Calculated properties

* H2PO4⁻-mediated Si–N bond breaking in the Si(NH2)3-NHSiH3 cluster model of silicon nitride in water, explicit solvation by 3 further H2O, 1 mol dm⁻³ etchant, by an associative mechanism: LC-ωPBE-D3(BJ)/SMD//B3LYP-D4 (remark: this method missed its lab check; probably overstates the barrier, as another protonated group would leave first; ωB97M-V's Si-N barriers are far below those from measured etch rates) activation free energy at 25 °C (largest rise from the reactants or any earlier minimum, on or off the pathway) 51.8 kJ/mol, log10 of the Eyring rate constant per bond (s⁻¹) at 25 °C and 1 M etchant 3.7
* LuRuB4 (space group Pbam), r2SCAN structure, axes c < a < b: PBEsol + Boltzmann transport with a constant relaxation time (remark: the same calculation in r2SCAN missed its lab check on Hall coefficients for a constant mean free path) ordinary low-field Hall coefficient RH for B ∥ a at 295 K (negative for electrons) -4.11 ×10⁻¹⁰ m³/C, weak-field ordinary Hall coefficient at 295 K with the magnetic field along the b axis -4.53 ×10⁻¹⁰ m³/C, ordinary part of the weak-field Hall coefficient at 295 K for H//c (RH < 0 if electron-like) -10.7 ×10⁻¹⁰ m³/C, direction-averaged initial slope dρ_H/dB of the ordinary Hall resistivity at 295 K (negative if electron-like) -6.46 ×10⁻¹⁰ m³/C
* substitutional aluminum at the Hf site in the 180° polarization domain wall lying on (010) in Pca2_1 Hf0.5Zr0.5O2, with the tetragonal pattern reversed and the polar layers in register, which is locally Pbca, cations ordered in planes that alternate along c, at +1% biaxial strain across the polar axis, charge -1, defect at (0, 0, 0) of the non-polar parent's cell, one defect per 53 Å² of wall, wall moving with oxygen crossing the cation plane: r²SCAN+rVV10 (remark: not checked against measurements) intrinsic domain-wall motion barrier (no defect) for the same wall area 0.780 eV
* neutral Cr atom interacting with a neutral Mo atom in vacuum, lowest-energy state found, zero impact parameter, as a function of c.m. collision energy: scalar-relativistic CCSD(T) (remark: not checked against measurements; less sure, as one determinant describes the pair poorly) minimum approach distance at an energy of 1 eV 1.529 Å, minimum approach distance at an energy of 3 eV 1.461 Å, minimum approach distance at an energy of 10 eV 1.348 Å, minimum approach distance at an energy of 30 eV 1.195 Å, minimum approach distance at an energy of 1000 eV 0.589 Å
* Br substituting for one Si atom at a depth of 5.0 Å in Ni/Si-terminated NiSi(010), b < a < c setting: RPBE on rescaled rev-vdW-DF2 geometries (remark: the same calculation in rev-vdW-DF2 missed its lab check on pure metals) Br_Si defect formation energy with chemical potentials fixed by gas-phase HBr minus ½ H2 for Br and the elemental solid for Si 3.74 eV
* single Ta atom on freestanding pristine monolayer 1T-HfSe2: HSE06+rVV10 on r²SCAN+rVV10 geometries (remark: not checked against measurements) penetration barrier through the sheet from the landing site 1.52 eV
* gas-phase dissociation SiMe(NH2)2 → Si(NH2)2 + CH3: B2GP-PLYP-D3(BJ)//ωB97X-D3(BJ) (remark: not checked against measurements) bond dissociation energy (BDE) at 0 K 1.62 eV
* bare β-Ga2O3(010), C atom (in C2H3O2; bonded to 2 O and C) of reacted acetic acid (split into C2H3O2 (on Ga) and H (on O)), coverage 0.73 per nm²: r²SCAN on r²SCAN+rVV10 geometries (remark: the surface is metastable, as it has a lower form; other products may be lower; less sure, as electrons probably drifted into a level that the hole pulls down) q_Bader(C) with the core hole (hole charge included) 0.47 e, adsorbate Bader electron gain in the core-hole state (overstates charge transfer) 0.38
* indium-doped wurtzite AlN (16.7% of cation sites), (0001) epitaxial film, +2% biaxial strain, alloy modeled by one Al40In8N48 SQS, polarization reversal of 48 formula units along the lowest path found without constraints: r²SCAN+rVV10 volume per cation at the transition state 23.04 Å^3, transition-state c/a ratio 1.571, calculated Eg (at the transition state) 2.98 eV
* neutral Li atom interacting with a neutral Ne atom in vacuum, zero of energy at infinitely separated atoms, lowest electronic state obtained: scalar-relativistic MP2 (remark: not checked against measurements) pair potential V(r) at r = 1.2 Å 3.476 eV, pair potential V(r) at r = 1.3 Å 2.133 eV, pair potential V(r) at r = 1.4 Å 1.338 eV, pair potential V(r) at r = 1.5 Å 0.867 eV, pair potential V(r) at r = 1.6 Å 0.589 eV, pair potential V(r) at r = 1.8 Å 0.327 eV
* clean (110) surface of tungsten, tetrakis(dimethylamido)hafnium adsorbed on a full inhibitor layer of thiophene (bound by thiophene → C4H4S*; 2.7 per nm²), A = 1.48 nm² per cell: r²SCAN+rVV10 (remark: not checked against measurements) adsorption energy of the intact molecule, negative when bound -0.99 eV
* W-substituted NiAl(110) (one Al replaced in the terminating Al/Ni plane): rev-vdW-DF2 (remark: this method missed its lab check on pure metals) substitutional energy of W at the Al site (μ_W and μ_Al from the pure solids) 2.72 eV, E_seg (vs. equivalent site 4.2 Å deep, negative when this site is preferred) 0.34 eV